Calculated properties

Compound, Symmetry, System, Functional, Remark, Lattice thermal conductivity at 200 K [W/(m K)], Lattice thermal conductivity at 400 K [W/(m K)], Lattice thermal conductivity at 600 K [W/(m K)]
indium monophosphide (InP), -, "point defect Ni_i, net charge +1, 1 unpaired e⁻, 1E20 defects/cc, free-carrier scattering omitted", HSE06 (partly with r2SCAN force constants) + T-matrix and Boltzmann transport, "the same calculation in r2SCAN missed its lab check on dopants that give free carriers; the defect's scattering is probably a little low; leaves out scattering by the defect's spin or reorientation; from a small supercell, whose images affect the defect strongly", 36.9, 20.9, 14.8
IGZO (ZnInGaO4), R3m, "substitutional vanadium on the In site, ordered model, q = +1, 1 unpaired electron(s), no phonon–free-carrier scattering, 1×10²⁰ cm⁻³ defects, direction-averaged", PBEsol (partly with r2SCAN force constants) + T-matrix and Boltzmann transport, "the same calculation in r2SCAN missed its lab check on dopants that give free carriers; the defect's scattering is probably a little low; leaves out scattering by the defect's spin or reorientation; the change in the bonds probably reaches beyond the atoms calculated; the real, disordered material conducts heat much less well; sensitive to a small gap between the defect's levels", 30.4, 13.8, 9.07